Calculated properties

* In3O2 in P-3m1, (0001) surface: DFT (PBEsol) electron work function 3.8 eV
* Ca1 Co1 O3 (121) surface in Pnma, No. 62: DFT (r2SCAN) electron work function 5.9 eV
* Cu1 Mn1 Sn4 in P4/mcc, No. 124: DFT (r2SCAN) theoretical density 7.92 g/cc, energy relative to competing phases 145 meV per atom, cohesive energy 3.26 eV/atom, density of states at the Fermi level 0.55 per eV per atom
* Re14 Ru1 W1 in P$\bar{6}$m2, No. 187: DFT (r2SCAN) theoretical density 20.40 g/cc, energy relative to competing phases 33 meV per atom, cohesive energy 7.48 eV/atom, density of states at the Fermi level 0.61 per eV per atom